First-principles data

Si DB backed by three C atoms near the 4H-SiC(11-20)/SiO2 interface, 0.8 Å into the 4H-SiC from interface 2, total charge +1, reaction: Si-H + H in a bond of the channel → bare Si + H2 by HISS (remark: one path at one site in one model; an end point may not be fully relaxed; a higher saddle may be missing; more than one step, with one saddle converged; the path dips below its start; the same calculation in HSE06 missed its lab check) => Ea,fwd 0.92 eV
Ge3≡Ge• dangling bond near the GeO2/Ge(001) interface, model 2, 2.3 Å into the Ge from interface 1, total charge 0, reaction: Ge• + H2 → Ge-H + H by HSE06 (remark: one path at one site in one model; the released atom ends up bonded, not free; not checked against measurements) => Ea,fwd 1.11 eV
In dangling bond with two P and one O back bonds near the interface between Al2O3 and In-terminated InP(001), 0.5 Å into the InP from interface 1, the upper cation-terminated (001) face of InP against Al2O3, total charge 0, reaction: In• + H2 → In-H + H by HSE06 (remark: one path at one site in one model; the released atom ends up bonded, not free; not checked against measurements) => Ea,fwd 1.19 eV
V_O near the interfaces of a HfO2/SiO2 bilayer on Si(001), 1.1 Å into the amorphous SiO2 from interface 1, the upper (001) face of Si against SiO2, total charge 0, reaction: Si-Si + HF → Si-F + H-Si by HISS (remark: one path at one site in one model; may include a change elsewhere in the stack; not checked against measurements) => Ea,fwd 0.91 eV, reverse barrier 3.98 eV, reaction energy, ΔE -3.06 eV